Within HISS, the (100) surface plane of RhCaSi (P4/nmm) (14.3 Å thick film) is found to have an electron work function of 3.56 eV.
Within DFT-PBEsol, the (10-10) surface plane of Ir5Cr (P-62m) (4.1 Å thick film) is found to have an electron work function of 5.25 eV.
Within vdW-DF3-opt1, the (001) surface plane of Mo6Nb5Ta (Immm) (20.3 Å thick film) is found to have an electron work function of 4.66 eV.
Within DFT-r2SCAN, a (010) film of Ga (ca. 12 Å thick) is found to have an electron work function of 4.46 eV.
The (001) surface of SrAgBi (Pnma) (12.7 Å film) was studied in DFT-r2SCAN (remark: doubtful), where its electron work function equals 2.43 eV.
Within DFT-PBEsol, the (110) surface plane of Ag2Nb3 (I4/mmm) (9.5 Å thick film) is found to have an electron work function of 4.57 eV.
Within r2SCAN+rVV10, the (11-20) surface plane of CoAuS2 (P63/mmc) (5.0 Å thick film) is found to have an electron work function of 5.51 eV.
The (0001) surface plane of W3Nb4 (R-3m) (19.4 Å thick film) was studied in HISS+SOC, where its electron work function equals 4.20 eV.
The (100) surface plane of Mg2BaGe2 (I4/mmm) (6.9 Å thick film) was studied in DFT-HSE06, where its electron work function equals 3.54 eV.
The (001) surface plane of In2MgSr8 (Immm) (16.1 Å thick film) was studied in DFT-HSE06, where its electron work function equals 2.90 eV.
Within DFT-PBEsol, the (001) surface plane of AlTi8Sb2 (C2/m) (12.7 Å thick film) is found to have an electron work function of 3.75 eV.
Within r2SCAN+SOC, the (100) surface plane of Sn2PdLa (Cmcm) (11.2 Å thick film) is found to have an electron work function of 3.73 eV.